{"formula": "gaseous BH2N(C(CH3)(NCH3))(CH3)", "case": "10 Pa in 100 Pa N2", "xc": "unimolecular rate theory on ωB97M-V//PBE0-D3(BJ)", "remark": "this method missed its lab check on main-group rates; faster routes may be missing", "log10 of the upper limit to the total single-step unimolecular decomposition rate in s⁻¹ at 100 °C": -19.2, "log10 of the upper limit to the total single-step unimolecular decomposition rate in s⁻¹ at 200 °C": -11.3, "log10 of the upper limit to the total single-step unimolecular decomposition rate in s⁻¹ at 300 °C": -6.2, "log10 of the upper limit to the total single-step unimolecular decomposition rate in s⁻¹ at 400 °C": -2.6, "lower bound on decomposition temperature T_dec, defined by a total one-step unimolecular rate of 0.01 s⁻¹ [°C]": 420}
{"formula": "breakup of the free negative ion SbHF⁻ into SbF⁻ and H fragments", "xc": "ωB97M-V//ωB97X-D3(BJ)", "remark": "not checked against measurements", "dissociation energy at 0 K [eV]": 2.64}
{"formula": "gas-phase reaction HCOOH → COOH + H", "xc": "r2SCAN-D4//PBE0-D3(BJ)", "remark": "not checked against measurements", "reaction enthalpy at 298 K [kJ mol⁻¹]": 394.1}
{"formula": "SiH2F* dissociation to SiH2* + F* on the CoSi(100) surface exposing both Co and Si", "xc": "rev-vdW-DF2", "remark": "not checked against measurements", "ΔE of reaction with adsorbates at infinite separation [eV]": 0.34}
{"formula": "gas-phase reaction Al(CH3CH(CH2)CH3)2(iPr-amd) → Al(CH3CH(CH2)CH3)(iPr-amd) + CH3CH(CH2)CH3", "case": "iPr-amd: N,N'-diisopropylacetamidinate", "xc": "a collision-limit estimate on ωB97M-V//PBE0-D3(BJ) with Lindemann falloff", "remark": "not checked against measurements", "log10 of the upper limit to the rate constant in s⁻¹ at 300 °C in 100 Pa of N2": -11.5}
{"formula": "a-HfO2 functionalized with OH at 6.7 groups/nm²", "case": "C atom (in C3H7Cl2Si; bonded to 2 H, C and Si) of reacted Si(nPr)Cl3 (split into C3H7Cl2Si (on O) and Cl (on Hf)), areal coverage of 0.84 per square nanometer", "xc": "r2SCAN on r2SCAN+rVV10 geometries", "remark": "one small patch, and a learned potential made the glass; other products may be lower", "ground-state QTAIM charge of C [e]": -0.75, "C Bader charge (core-hole state, incl. hole charge) [e]": -1.42, "increase in the adsorbate's Bader electron population with the core hole (an overestimate of the charge transfer)": 0.12}
{"formula": "a-In–Ga–Zn–O with cation ratio In:Ga:Zn = 10:1:1", "case": "O atom (neighbours In at 2.13 Å (which has 6 O), In at 2.16 Å (5 O), In at 2.16 Å (6 O), In at 2.23 Å (5 O); 2.61 Å from the defect) at interstitial H (charge -1; as H on metal; nearest metals In at 1.8 Å, In at 2.1 Å, In at 2.8 Å, In at 2.8 Å and In at 2.8 Å)", "xc": "DFT (r2SCAN)", "remark": "not checked against measurements; a learned potential made the glass; usually not the lowest form at this charge; without the cell's charged background, about 0.2 eV higher per unit of positive charge; with the core hole its sign may differ", "initial-state ΔBE(O 1s) vs. the O mean in the defect-free film [eV]": 0.10, "O 1s binding energy shift in the initial-state approximation, relative to the same atom without the defect [eV]": -0.51}
{"formula": "amorphous In-Ga-Zn oxide (In:Ga:Zn = 2:1:1)", "case": "O atom (bonded to 2 In, 1 Ga and 1 Zn at 1.91 to 2.26 Å), defect-free, quenched sample 5", "xc": "LAK on r2SCAN geometries", "remark": "such values missed their lab check; a learned potential made the glass; the sign means little, as η is near 1", "¹⁷O quadrupole coupling constant (C_Q) [MHz]": -2.26}